First-principles data

r2SCAN+rVV10 gives the etch step *AlF2 + *O + HF(g) + HF(g) → *AlF2-F + *O-H + HF(g) (HF splitting its H-F bond over AlF2 and O, with a second HF as the proton's relay) on a-Al2O3 with F at an areal density of 7.2 × 10¹⁴ cm⁻² (at a site with one Al that starts bonded to F at 1.65, F at 1.72, O at 1.79 and O at 1.82 Å, 1.11 nm² cell) (remark: one patch of a glass that a learned potential made; one site of one small amorphous model; the surface is metastable, as it has a lower form) a product Al-F bond length (new bond) of 1.73 Å and a product O-H bond length (new bond) of 1.01 Å.